Simulation summary

| compound | system | theory | remark | harmonic frequency [cm⁻¹] |
|---|---|---|---|---|
| α-cristobalite SiO₂(101) with a single-silanol density of 4.9 nm⁻² | gain peak (mostly the antisymmetric Si-O stretch of O bonded to two Si) in the infrared difference spectrum (after less before, reacting groups only, field normal to the surface, 20 cm-1 line width) of the step O-SiMe3* + SiH2Cl2 → O-SiH2Cl* + SiMe3Cl (earlier: SiMe3(NMe2) binds at O-H and loses NMe2 as HNMe2), slab model with a cell area of 1.6 nm² | r2SCAN+rVV10 | such values missed their lab check in r2SCAN+rVV10; the product may have lower forms | 1168 |